Relaxed structures from a DFT study of Rh(CH2CHCH2)(CO)2 adsorbed on Al/Rh-terminated RhAl(110) precovered with 4.0 C2H5 per nm²

They can include metastable forms and reference structures, such as a clean host or a free molecule. Learned potentials proposed many of the starting structures, and made any amorphous part.

A slab (Al32C13H25O2Rh33), relaxed in rev-vdW-DF2 with the first 32 atoms held:
105
Lattice="10.3569 0 0 -3.4523 9.7646 0 0 0 27.5" pbc="T T F"
Rh 0.863 1.221 6
Al 3.452 1.221 6
Rh 6.042 1.221 6
Al 8.631 1.221 6
Al 0 3.662 6
Rh 2.589 3.662 6
Al 5.178 3.662 6
Rh 7.768 3.662 6
Rh -0.863 6.103 6
Al 1.726 6.103 6
Rh 4.315 6.103 6
Al 6.905 6.103 6
Al -1.726 8.544 6
Rh 0.863 8.544 6
Al 3.452 8.544 6
Rh 6.042 8.544 6
Al 0 0 8.114
Rh 2.589 0 8.114
Al 5.178 0 8.114
Rh 7.768 0 8.114
Rh -0.863 2.441 8.114
Al 1.726 2.441 8.114
Rh 4.315 2.441 8.114
Al 6.905 2.441 8.114
Al -1.726 4.882 8.114
Rh 0.863 4.882 8.114
Al 3.452 4.882 8.114
Rh 6.042 4.882 8.114
Rh -2.589 7.324 8.114
Al 0 7.324 8.114
Rh 2.589 7.324 8.114
Al 5.179 7.324 8.114
Rh 0.867 1.212 10.211
Rh 6.038 1.216 10.179
Al 0.002 3.66 10.219
Rh 2.626 3.659 10.192
Rh 7.778 3.659 10.175
Rh -0.905 6.136 10.209
Al 1.734 6.098 10.216
Rh 4.302 6.104 10.202
Al 6.896 6.099 10.243
Al -1.734 8.546 10.239
Rh 6.057 8.537 10.21
Rh 0.83 8.56 10.219
Al 3.455 1.234 10.283
Al 8.629 1.224 10.286
Al 5.176 3.671 10.254
Al 3.444 8.546 10.265
Rh 0.85 4.882 12.162
Rh 6.061 4.884 12.219
Al 6.904 2.413 12.311
Rh -0.789 2.497 12.333
Al 1.762 2.483 12.33
Rh 2.525 7.324 12.256
Al 5.165 7.329 12.324
Al 5.177 0.02 12.358
Al 10.274 0.045 12.356
Rh 4.36 2.467 12.384
Al 8.639 4.817 12.384
Al 0.019 7.29 12.369
Rh 4.291 9.735 12.404
Rh -0.929 9.762 12.426
Rh 7.739 7.294 12.476
Al 3.494 4.885 12.622
H 2.282 6.856 14.193
C 2.096 0.203 14.332
C 9.045 3.354 14.337
C 2.861 5.889 14.344
H 8.295 4.175 14.443
C 7.646 6.929 14.409
C 4.35 2.61 14.579
Rh -0.904 7.991 14.6
C 4.115 9.629 14.585
H 8.477 2.484 14.695
H 2.069 5.228 14.726
H 3.551 8.714 14.804
H 6.921 0.704 14.882
H 4.185 1.573 14.89
H 3.45 3.161 14.895
H 5.852 4.175 14.966
H 0.309 4.62 15.034
H 6.46 2.528 15.132
H 4.759 6.729 15.071
H 9.455 0.781 15.235
O 1.71 0.88 15.226
H 6.03 8.777 15.209
H 0.613 2.886 15.273
C 5.577 3.163 15.294
C -0.163 3.66 15.294
O 7.013 6.391 15.252
C 3.886 6.179 15.445
C 5.394 9.649 15.414
H 1.571 9.117 15.608
H 4.265 5.253 15.893
H 1.157 6.68 15.96
C 0.608 8.787 16.004
C 0.395 7.409 16.241
H -0.53 3.731 16.337
H 3.449 6.785 16.259
H 5.413 3.198 16.39
H 5.157 9.625 16.496
H -1.116 5.899 16.613
C -0.896 6.963 16.566
H 0.047 9.532 16.573
H -1.599 7.62 17.087

A slab (Al32C13H25O2Rh33), relaxed in rev-vdW-DF2 with the first 32 atoms held:
105
Lattice="10.3569 0 0 -3.4523 9.7646 0 0 0 27.5" pbc="T T F"
Rh 0.863 1.221 6
Al 3.452 1.221 6
Rh 6.042 1.221 6
Al 8.631 1.221 6
Al 0 3.662 6
Rh 2.589 3.662 6
Al 5.178 3.662 6
Rh 7.768 3.662 6
Rh -0.863 6.103 6
Al 1.726 6.103 6
Rh 4.315 6.103 6
Al 6.905 6.103 6
Al -1.726 8.544 6
Rh 0.863 8.544 6
Al 3.452 8.544 6
Rh 6.042 8.544 6
Al 0 0 8.114
Rh 2.589 0 8.114
Al 5.178 0 8.114
Rh 7.768 0 8.114
Rh -0.863 2.441 8.114
Al 1.726 2.441 8.114
Rh 4.315 2.441 8.114
Al 6.905 2.441 8.114
Al -1.726 4.882 8.114
Rh 0.863 4.882 8.114
Al 3.452 4.882 8.114
Rh 6.042 4.882 8.114
Rh -2.589 7.324 8.114
Al 0 7.324 8.114
Rh 2.589 7.324 8.114
Al 5.179 7.324 8.114
Rh 0.872 1.213 10.206
Al 3.455 1.234 10.239
Rh 6.062 1.207 10.174
Rh 2.586 3.674 10.201
Rh 7.768 3.663 10.182
Rh -0.893 6.131 10.22
Al 1.735 6.099 10.219
Rh 4.329 6.073 10.198
Al 3.453 8.542 10.241
Rh 6.043 8.548 10.204
Al -1.737 8.552 10.232
Rh 0.814 8.564 10.202
Al 8.624 1.229 10.292
Al -0.006 3.673 10.262
Al 5.172 3.66 10.261
Al 6.891 6.101 10.284
Rh 4.313 2.43 12.226
Rh 2.562 7.347 12.185
Al 5.209 0.006 12.318
Al 10.282 0.076 12.341
Al 1.709 2.468 12.325
Rh 0.838 4.943 12.252
Al 5.14 7.311 12.333
Rh 2.582 0.057 12.448
Rh -0.846 2.493 12.402
Al 6.915 2.454 12.353
Rh 6.036 4.858 12.383
Al 8.607 4.883 12.351
Al 0.018 7.318 12.385
Rh -2.616 7.403 12.424
Rh 4.283 9.731 12.413
Al 3.473 4.865 12.604
H 1.179 5.16 14.215
C 2.308 5.26 14.308
C 7.406 7.777 14.323
C 3.046 0.277 14.353
C -0.759 2.676 14.578
C 6.06 4.827 14.577
H 2.427 6.32 14.567
Rh -0.934 8.027 14.609
C 4.093 9.752 14.592
H 6.945 0.875 14.837
H -0.558 3.732 14.807
H 7.01 5.302 14.844
H 8.566 0.182 14.937
H 8.577 2.458 14.908
H 5.278 5.527 14.908
H 5.037 2.934 15.047
H 2.49 8.335 15.017
O 3.462 1.066 15.133
H 1.264 2.082 15.138
H 6.798 2.851 15.117
H 0.113 0.741 15.158
H 2.894 3.343 15.246
H 4.12 7.646 15.188
O 6.628 7.945 15.202
C 5.934 3.502 15.317
C 3.521 8.556 15.336
C 0.223 1.818 15.357
C 2.701 4.388 15.515
H -1.236 5.35 15.7
H 3.619 4.774 15.98
H 0.962 6.502 15.992
C -1.211 6.38 16.062
H 1.913 4.388 16.289
C 0.037 7.011 16.268
H 0.079 1.956 16.447
H 5.914 3.662 16.414
H 3.504 8.757 16.427
H -2.088 6.703 16.627
C 0.06 8.384 16.557
H 1.001 8.929 16.585
H -0.78 8.858 17.075

A slab (Al32C13H25O2Rh33), relaxed in rev-vdW-DF2 with the first 32 atoms held:
105
Lattice="10.3569 0 0 -3.4523 9.7646 0 0 0 27.5" pbc="T T F"
Rh 0.863 1.221 6
Al 3.452 1.221 6
Rh 6.042 1.221 6
Al 8.631 1.221 6
Al 0 3.662 6
Rh 2.589 3.662 6
Al 5.178 3.662 6
Rh 7.768 3.662 6
Rh -0.863 6.103 6
Al 1.726 6.103 6
Rh 4.315 6.103 6
Al 6.905 6.103 6
Al -1.726 8.544 6
Rh 0.863 8.544 6
Al 3.452 8.544 6
Rh 6.042 8.544 6
Al 0 0 8.114
Rh 2.589 0 8.114
Al 5.178 0 8.114
Rh 7.768 0 8.114
Rh -0.863 2.441 8.114
Al 1.726 2.441 8.114
Rh 4.315 2.441 8.114
Al 6.905 2.441 8.114
Al -1.726 4.882 8.114
Rh 0.863 4.882 8.114
Al 3.452 4.882 8.114
Rh 6.042 4.882 8.114
Rh -2.589 7.324 8.114
Al 0 7.324 8.114
Rh 2.589 7.324 8.114
Al 5.179 7.324 8.114
Rh 0.859 1.22 10.21
Rh 6.016 1.233 10.169
Al 8.626 1.221 10.246
Rh 7.79 3.648 10.167
Rh 2.581 3.66 10.175
Al 5.174 3.661 10.238
Rh -0.874 6.125 10.213
Rh 4.31 6.118 10.199
Al 6.897 6.094 10.243
Al -1.736 8.545 10.25
Rh 6.069 8.507 10.226
Rh 0.829 8.564 10.229
Al 3.456 8.554 10.222
Al 3.443 1.237 10.287
Al 0.002 3.666 10.284
Al 1.729 6.125 10.273
Rh 7.724 0.039 12.206
Rh 6.049 4.861 12.204
Al 10.268 0.039 12.344
Al -1.704 4.857 12.301
Al 3.441 4.856 12.302
Rh 2.598 7.44 12.277
Rh 2.522 0 12.433
Al 5.16 0.06 12.369
Al 6.889 2.437 12.363
Rh 9.47 2.444 12.402
Al 1.707 2.49 12.357
Rh 4.311 2.479 12.377
Rh 0.911 4.926 12.379
Al 0.05 7.322 12.408
Al 5.127 7.331 12.491
Rh 7.697 7.284 12.471
C 2.006 0.257 14.335
C 3.968 7.155 14.294
C 7.557 6.826 14.392
H 2.901 6.854 14.372
C 4.743 2.198 14.526
C 0.936 5.228 14.545
H 4.504 6.201 14.471
C 9.271 2.702 14.565
Rh -1.123 8.079 14.637
H 5.197 1.208 14.718
H 1.112 6.295 14.732
H 8.702 3.626 14.764
H 3.72 2.142 14.915
H -0.055 2.894 14.868
H -0.089 5.018 14.882
H 6.571 3.358 14.969
H 7.684 1.293 15.112
H 2.973 4.657 15.114
O 1.627 1.017 15.171
H 1.809 3.333 15.243
H 5.077 4.248 15.21
O 6.96 6.146 15.157
H 9.329 0.668 15.305
C 5.527 3.251 15.301
H 3.691 9.049 15.34
C 8.709 1.569 15.399
C 1.929 4.418 15.369
C 4.277 8.127 15.429
H 5.337 8.415 15.449
H 1.5 8.49 15.655
C 0.48 8.706 15.977
H 0.288 9.747 16.245
H 5.559 2.995 16.379
H 4.045 7.665 16.406
H 8.691 1.851 16.471
H 1.809 4.63 16.452
C -0.277 7.67 16.595
H 0.13 6.657 16.658
C -1.633 7.874 16.856
H -2.033 8.879 17.011
H -2.263 7.04 17.165

A slab (Al32C13H25O2Rh33), relaxed in rev-vdW-DF2 with the first 32 atoms held:
105
Lattice="10.3569 0 0 -3.4523 9.7646 0 0 0 27.5" pbc="T T F"
Rh 0.863 1.221 6
Al 3.452 1.221 6
Rh 6.042 1.221 6
Al 8.631 1.221 6
Al 0 3.662 6
Rh 2.589 3.662 6
Al 5.178 3.662 6
Rh 7.768 3.662 6
Rh -0.863 6.103 6
Al 1.726 6.103 6
Rh 4.315 6.103 6
Al 6.905 6.103 6
Al -1.726 8.544 6
Rh 0.863 8.544 6
Al 3.452 8.544 6
Rh 6.042 8.544 6
Al 0 0 8.114
Rh 2.589 0 8.114
Al 5.178 0 8.114
Rh 7.768 0 8.114
Rh -0.863 2.441 8.114
Al 1.726 2.441 8.114
Rh 4.315 2.441 8.114
Al 6.905 2.441 8.114
Al -1.726 4.882 8.114
Rh 0.863 4.882 8.114
Al 3.452 4.882 8.114
Rh 6.042 4.882 8.114
Rh -2.589 7.324 8.114
Al 0 7.324 8.114
Rh 2.589 7.324 8.114
Al 5.179 7.324 8.114
Rh 0.865 1.22 10.189
Rh 6.038 1.224 10.185
Rh 2.588 3.664 10.186
Rh 7.769 3.662 10.189
Rh -0.864 6.104 10.185
Rh 4.317 6.103 10.189
Rh 0.865 8.543 10.189
Rh 6.04 8.547 10.185
Al 3.453 1.225 10.266
Al 8.63 1.219 10.261
Al 0.002 3.664 10.265
Al 5.176 3.66 10.264
Al 1.724 6.101 10.262
Al 6.907 6.106 10.265
Al -1.728 8.542 10.262
Al 3.454 8.548 10.265
Rh 9.493 2.436 12.256
Rh 6.042 4.879 12.257
Rh 2.588 7.318 12.257
Rh -0.863 9.76 12.256
Al 5.189 0.03 12.37
Rh 7.769 0.007 12.375
Al 6.891 2.422 12.379
Al 1.742 2.464 12.376
Rh 4.319 2.451 12.385
Al -1.712 4.909 12.378
Rh 0.862 4.886 12.379
Al 3.438 4.864 12.377
Rh -2.587 7.333 12.377
Al -0.015 7.302 12.379
Al 5.195 7.348 12.377
Al 6.889 9.745 12.383
C 7.714 0.075 14.575
C 4.335 2.55 14.587
C 0.892 4.925 14.578
C -2.522 7.388 14.576
H 7.75 1.124 14.908
H 5.316 2.163 14.906
H 4.333 3.609 14.889
H 1.862 4.499 14.875
H 0.924 5.977 14.898
H -1.55 6.973 14.88
H 2.989 8.075 14.889
H -2.495 8.442 14.892
H 5.208 9.391 14.915
H -0.307 3.132 15.003
H 6.638 5.593 15.014
H 2.115 9.611 15.008
H 3.188 0.73 15.051
H 2.225 2.213 15.114
H -1.22 4.646 15.121
H 5.729 7.107 15.133
C 3.083 9.123 15.225
C 3.227 1.798 15.323
C -0.232 4.19 15.305
C 6.719 6.652 15.314
H 3.619 6.115 16.286
H 3.176 9.108 16.334
H 3.379 1.86 16.419
H -0.071 4.219 16.401
H 6.899 6.679 16.406
H 2.781 4.711 17.15
C 3.336 5.645 17.235
O -0.415 7.083 17.404
C 0.692 7.201 17.709
H 5.016 7.763 17.755
Rh 2.481 7.405 18.249
C 4.075 5.913 18.407
C 4.64 7.19 18.609
H 3.986 5.231 19.258
C 2.215 8.944 19.296
H 5.084 7.435 19.574
O 5.502 0.115 19.949

A slab (Al32C13H25O2Rh33), relaxed in rev-vdW-DF2 with the first 32 atoms held:
105
Lattice="10.3569 0 0 -3.4523 9.7646 0 0 0 30" pbc="T T F"
Rh 0.863 1.221 6
Al 3.452 1.221 6
Rh 6.042 1.221 6
Al 8.631 1.221 6
Al 0 3.662 6
Rh 2.589 3.662 6
Al 5.178 3.662 6
Rh 7.768 3.662 6
Rh -0.863 6.103 6
Al 1.726 6.103 6
Rh 4.315 6.103 6
Al 6.905 6.103 6
Al -1.726 8.544 6
Rh 0.863 8.544 6
Al 3.452 8.544 6
Rh 6.042 8.544 6
Al 0 0 8.114
Rh 2.589 0 8.114
Al 5.178 0 8.114
Rh 7.768 0 8.114
Rh -0.863 2.441 8.114
Al 1.726 2.441 8.114
Rh 4.315 2.441 8.114
Al 6.905 2.441 8.114
Al -1.726 4.882 8.114
Rh 0.863 4.882 8.114
Al 3.452 4.882 8.114
Rh 6.042 4.882 8.114
Rh -2.589 7.324 8.114
Al 0 7.324 8.114
Rh 2.589 7.324 8.114
Al 5.179 7.324 8.114
Rh 0.837 1.232 10.19
Rh 6.018 1.245 10.179
Rh 2.613 3.645 10.185
Rh 7.766 3.663 10.192
Rh -0.887 6.114 10.193
Al 1.732 6.094 10.24
Rh 4.347 6.076 10.186
Al -1.722 8.549 10.247
Rh 0.869 8.539 10.172
Al 3.453 8.539 10.232
Rh 6.056 8.538 10.182
Al 3.455 1.222 10.257
Al 8.623 1.218 10.265
Al -0.001 3.662 10.272
Al 5.182 3.663 10.317
Al 6.915 6.112 10.305
Rh 2.613 0.004 12.218
Rh 0.883 4.883 12.246
Rh 2.6 7.308 12.242
Rh 4.303 9.733 12.223
Al 1.712 2.436 12.381
Rh 4.28 2.386 12.414
Al 6.896 2.439 12.368
Rh 9.479 2.415 12.398
Al -1.708 4.88 12.381
Al 3.463 4.869 12.416
Rh 6.083 4.925 12.427
Al 0.048 7.316 12.403
Al 5.167 7.32 12.364
Rh -2.502 7.402 12.351
Al 1.745 9.739 12.397
Al 6.9 9.745 12.428
C 7.405 8.337 14.349
H 6.891 9.327 14.478
C 4.127 2.175 14.595
C 9.297 2.551 14.59
C 6.28 5.021 14.6
H 6.641 7.643 14.728
H 7.166 5.626 14.841
H 4.462 1.164 14.877
H -0.067 2.249 14.949
H 4.894 2.875 14.948
H -1.164 3.614 14.861
H 6.502 3.999 14.938
H 7.197 2.051 15.034
H 2.362 3.436 15.005
H -0.982 9.085 14.966
H 8.282 0.654 15.065
H 2.045 1.686 15.066
H 4.823 6.601 15.096
H 4.162 4.966 15.182
C 8.222 1.73 15.299
C 2.798 2.461 15.29
H -1.254 7.371 15.325
C -1.742 8.357 15.29
C 5.073 5.559 15.363
H -2.049 8.62 16.319
H 8.311 1.849 16.398
H 2.924 2.475 16.391
H 5.262 5.54 16.453
H 2.283 6.9 17.848
H 3.962 8.728 17.784
C 3.183 6.824 18.467
C 4.1 7.896 18.476
H 5.124 7.739 18.832
H 2.453 5.09 19.546
C 3.245 5.835 19.472
H 4.212 5.542 19.895
Rh 3.061 7.814 20.414
C 3.125 9.648 20.808
O 6.586 1.018 21.019
C 2.15 7.268 21.967
O 1.566 6.938 22.903

A slab (Al32C8H20Rh32), relaxed in rev-vdW-DF2 with the first 32 atoms held:
92
Lattice="10.3569 0 0 -3.4523 9.7646 0 0 0 27.5" pbc="T T F"
Rh 0.863 1.221 6
Al 3.452 1.221 6
Rh 6.042 1.221 6
Al 8.631 1.221 6
Al 0 3.662 6
Rh 2.589 3.662 6
Al 5.178 3.662 6
Rh 7.768 3.662 6
Rh -0.863 6.103 6
Al 1.726 6.103 6
Rh 4.315 6.103 6
Al 6.905 6.103 6
Al -1.726 8.544 6
Rh 0.863 8.544 6
Al 3.452 8.544 6
Rh 6.042 8.544 6
Al 0 0 8.114
Rh 2.589 0 8.114
Al 5.178 0 8.114
Rh 7.768 0 8.114
Rh -0.863 2.441 8.114
Al 1.726 2.441 8.114
Rh 4.315 2.441 8.114
Al 6.905 2.441 8.114
Al -1.726 4.882 8.114
Rh 0.863 4.882 8.114
Al 3.452 4.882 8.114
Rh 6.042 4.882 8.114
Rh -2.589 7.324 8.114
Al 0 7.324 8.114
Rh 2.589 7.324 8.114
Al 5.179 7.324 8.114
Rh 0.837 1.234 10.187
Rh 6.045 1.219 10.195
Rh 7.784 3.646 10.179
Al -0.002 3.661 10.249
Rh 2.615 3.667 10.202
Rh -0.865 6.102 10.171
Al 1.73 6.099 10.237
Rh 4.296 6.11 10.207
Al 6.903 6.101 10.224
Al -1.732 8.541 10.236
Rh 0.877 8.536 10.197
Rh 6.023 8.566 10.176
Al 3.454 1.222 10.263
Al 8.63 1.224 10.31
Al 5.175 3.665 10.264
Al 3.443 8.544 10.292
Rh 0.836 4.899 12.204
Rh 6.067 4.886 12.219
Rh 7.758 7.31 12.232
Rh -0.888 9.748 12.236
Al 1.736 2.449 12.335
Rh 2.498 7.308 12.306
Al 5.204 7.337 12.329
Al 5.177 0.002 12.393
Rh 4.296 2.401 12.392
Al 6.888 2.436 12.355
Rh -0.801 2.487 12.377
Al 8.619 4.862 12.435
Al -0.064 7.324 12.399
Rh 4.312 9.741 12.414
Al -3.452 9.762 12.413
Al 3.489 4.886 12.54
C 2.971 5.914 14.338
C 9.091 3.177 14.43
H 2.483 6.926 14.388
C 3.811 2.343 14.539
H 8.402 4.044 14.557
C 4.463 9.526 14.59
H 3.057 1.556 14.709
H 8.498 2.325 14.795
H 3.331 3.287 14.835
H 2.196 5.265 14.772
H 7.457 0.7 14.928
H 4.979 6.644 14.882
H 6.349 8.44 14.949
H 3.775 8.719 14.877
H 0.485 4.32 15.046
H 9.931 0.436 15.113
C 4.211 5.944 15.246
H 5.424 1.06 15.265
H 0.654 2.572 15.301
H 5.829 2.788 15.286
C -0.06 3.409 15.338
H 4.701 4.961 15.311
C 5.806 9.343 15.283
C 5.012 2.066 15.438
H 3.942 6.258 16.27
H -0.377 3.532 16.391
H 5.674 9.25 16.378
H 4.715 2.117 16.504
